We ran LAK on r2SCAN geometries on an In atom (neighbours O at 2.06, 2.08, 2.12, 2.16 and 2.24 Å; nearest metal Ga at 3.13 Å; 4.81 Å from the defect) at an O vacancy holding one H (charge 0; as H on metal; the missing O was bonded to 1 In, 1 Ga and 2 Zn; nearest metals Ga at 2.0 Å, In at 2.1 Å, Zn at 2.1 Å, Ga at 2.9 Å and Zn at 3.3 Å) in non-crystalline InGaZnO₄ formed by cooling at 3 kelvin per picosecond (remark: a learned potential made the glass; this form is never the stable one in HSE06) and found that its local s spin magnetization inside the PAW sphere is 0.001 electrons, its α minus β p-electron population in the atom's PAW sphere is 0.001 electrons and its net spin of d character in the atom's projector augmented-wave sphere is 0.000 electrons.